First-principles data

H/Si(100)-(2×1) with H-Si-Si-H dimers, etch step (*Si)2(*SiH)CF + HF(g) → (*Si)(*SiH)CHF + *SiF (HF breaking the C-Si back bond; C in place of the reacting Si atom), computational cell spanning 1.18 nm² in the surface plane by r²SCAN+rVV10 (remark: this method missed its lab check on barriers) → activation energy Ea with respect to the adsorbed reactant state 1.72 eV, transition state energy ETS referenced to the free reactants 1.30 eV, reverse barrier height 2.27 eV
adsorbed SiH3SiH on Si-terminated CoSi2(111) by rev-vdW-DF2 (remark: this method missed its lab check) → formation energy referenced to gas-phase SiH4 and H2 -0.91 eV
gaseous Sr(O2CH)2, name: bis(formato)strontium by ωB97M-V//ωB97X-D3(BJ) → oxygen 2p content of the orbital vacated by vertical electron removal 78 %, hydrogen 1s content of the orbital vacated by vertical electron removal 15 %, √⟨r²⟩ of the orbital emptied upon vertical ionization 2.8 Å
interstitial fluorine in an a-Al2O3 stack contacted on both sides by TaN(001) electrodes, with an O excess of 4.8 nm⁻², interface 1, 2.0 Å from the electrode's surface plane, 8.0×10¹³ /cm² by DFT (PBEsol) (remark: one site in one model) → number of electrons transferred from the defect to the electrode (Bader) -0.63, Bader partial charge of F -0.85 e
Si(001)-(2×1):H, reaction H* + H* → H2(g) (recombinative desorption) at neighbouring atoms of two dimers in one row (Si-H and Sn-H), cell cross-section 2.36 nm² parallel to the surface by transition-state theory on RPBE//r²SCAN+rVV10 (remark: r2SCAN+rVV10 missed its lab check on barriers) → log10(k/s⁻¹) at 400 °C 3.3, log10(k/s⁻¹) at 600 °C 5.7, log10(k/s⁻¹) at 800 °C 7.2, log10(k/s⁻¹) at 1000 °C 8.3
freestanding ZrO2 membrane with (100) faces and 8 cation layers, derived from the tetragonal P42/nmc polymorph, hkl in the 3.6 × 3.6 × 5.2 Å cell setting, 2 H2O/37 Å² adsorbed on each face by r²SCAN+rVV10 (remark: not checked against measurements) → cation layer 1 effective coordination number (layers numbered from the surface, mean of top and bottom) 6.3, cation layer 2 effective coordination number (layers numbered from the surface, mean of top and bottom) 7.0, cation layer 3 effective coordination number (layers numbered from the surface, mean of top and bottom) 6.5, cation layer 4 effective coordination number (layers numbered from the surface, mean of top and bottom) 6.7
second intermediate in the aqueous cleavage of the Ta-N bond of TaO(OH)2-NHTaO(OH)2 (a cluster model of the oxidised surface of a nitride of Ta) by H2O2 (keeping its O-O bond), 3 further explicit waters, etchant at 1 mol/L, a path on which the metal first binds the new group; at this point: with the bond whole and a new group other than water on the metal by B3LYP-D4/C-PCM → length of the Ta–N bond to the leaving group 2.330 Å
SiI3CH3 adsorbed on Si-terminated C54-TiSi2(111) by detailed balance with unit sticking on optB88-vdW//rev-vdW-DF2 (remark: the same calculation in rev-vdW-DF2 missed its lab check on binding energies) → log10(kd/s⁻¹) for desorption at 200 °C 9.8, log10(kd/s⁻¹) for desorption at 300 °C 11.0, log10(kd/s⁻¹) for desorption at 400 °C 11.8
silicon dangling bond with two O back-bonds and one Si back-bond near the SiO2/Si(111) interface, 1.4 Å into the amorphous SiO2 from interface 1, total charge +1, reaction: Si-H + H on an anion → bare Si + H2 by HISS + transition-state theory with a kT/h prefactor (remark: one path at one site in one model; the same calculation in HSE06 missed its lab check) → log10 of the ZPE-corrected reverse rate constant in s⁻¹ at 125 °C 5.3, log10 of the ZPE-corrected reverse rate constant in s⁻¹ at 400 °C 8.6
NiAl(001)/BaTiO3(001)/NiAl(001) capacitor (P4mm film, Ni-terminated electrodes) under short-circuit boundary conditions, ferroelectric thickness 17 cation layers, BaO terminal planes, CsCl-structure NiAl contacts strained to match the film, ideally abrupt interfaces, one domain by PBEsol on r²SCAN+rVV10 geometries (remark: the same calculation in HSE06 missed its lab check) → EC − EF at the interface that the polarisation points away from 0.54 eV, electron injection barrier at the electrode to which the polarization points 0.34 eV, φBp at the interface where P points from the electrode into the film 1.28 eV, depth of the valence-band maximum below the electrode Fermi level (P toward the interface) 1.48 eV
Ti at the Cu/TiN coincidence phase boundary with (111) planes facing each other and N-terminated TiN, solute in place of Cu, 0.3 Å away from the interface plane, areal density one solute per 0.66 nm², 4:3 cell matching, rotation angle 30°, TiN in-plane strains of -2.4% and -2.4% by r2SCAN meta-GGA (remark: not checked against measurements; an idealized interface, with no sites tried inside the TiN; the two sides sheared, so it depends on the coverage) → energy change on moving the solute from a substitutional site in bulk Cu to the segregation site -2.63 eV
Σ17 (530)[001] symmetric tilt grain boundary in C11b MoSi2 by r2SCAN meta-GGA (remark: not checked against measurements) → W_sep 3.18 J m⁻²
the aqueous cleavage of the Si-P bond of SiH2(OH)-PH2 (a cluster model of phosphorus-doped silicon) by water, 3 further explicit waters, in pure water, associative path by LC-ωPBE-D3(BJ)/SMD//B3LYP-D4 (remark: this method missed its lab check; the change with temperature is unreliable) → lg(k/s⁻¹) per bond from Eyring theory in pure H2O at 80 °C -2.6, lg(k/s⁻¹) per bond from Eyring theory in pure H2O at 160 °C -1.1
clean Cu(111) surface, reaction Ru(EtCp)(dmpd) → C14H19Ru* + H* (by C-H scission; Ru(EtCp)(dmpd) = (2,4-dimethylpentadienyl)(ethylcyclopentadienyl)ruthenium), cell footprint 0.88 nm² by RPBE//r²SCAN+rVV10 (remark: not checked against measurements) → ΔE, separated reactants → adsorbed products 1.67 eV
GaAs (F-43m, No. 216), Ni_i at the 90° As-core Shockley partial, Burgers vector 1/6⟨112⟩, line along ⟨110⟩, glide plane (111), core structure: glide set, with the double-period reconstruction, one defect per 16.0 Å of line by dielectric-dependent r²SCAN hybrid on r²SCAN geometries (remark: the same calculation in r2SCAN missed its lab check in Si; includes the potential of a charged line, which depends on the cell) → defect–dislocation binding energy at midgap EF, q = -1 at the core and q = 0 in the bulk, positive for attraction 1.17 eV
interstitial O in amorphous In-Ga oxide (In:Ga = 1:5), charge -1, with O bonded to Ga at 1.86 Å, Ga at 1.93 Å by r2SCAN meta-GGA (remark: a learned potential made the glass) → Bader effective charge of that O -0.92 e